Computed values

Al₆Cu₆Hf in #71 | r2SCAN, from the optical spectrum | plasma frequency of the conduction electrons 5.15 eV